DFT results

Task: estimate the r2SCAN+U result for Sr6YMn(BO3)6 [P-1] (at 600 K).
Answer: upper cut-off frequency enclosing 50% of the integrated spectral thermal conductivity κ(ω) for 100 nm grains 57 1/cm and upper cut-off frequency enclosing 90% of the integrated spectral thermal conductivity κ(ω) for 100 nm grains 203 1/cm

Task: estimate the DFT-r2SCAN result for AgMnIn4S8 [R3m, rhombohedral] (for T = 300 K).
Answer: upper cut-off frequency enclosing 50% of the integrated spectral thermal conductivity κ(ω) for 100 nm grains 38 1/cm and upper cut-off frequency enclosing 90% of the integrated spectral thermal conductivity κ(ω) for 100 nm grains 122 1/cm

Task: estimate the DFT-r2SCAN result for DyBi2O4I [P4/mmm] (at 300 K).
Answer: upper cut-off frequency enclosing 50% of the integrated spectral thermal conductivity κ(ω) for 100 nm grains 73 1/cm and upper cut-off frequency enclosing 90% of the integrated spectral thermal conductivity κ(ω) for 100 nm grains 306 1/cm

Q: What does r2SCAN+rVV10 give for Ba3In2P4 [Pnnm] (at 300 K)?
A: The upper cut-off frequency enclosing 50% of the integrated spectral thermal conductivity κ(ω) for 100 nm grains is 50 1/cm and the upper cut-off frequency enclosing 90% of the integrated spectral thermal conductivity κ(ω) for 100 nm grains is 105 1/cm.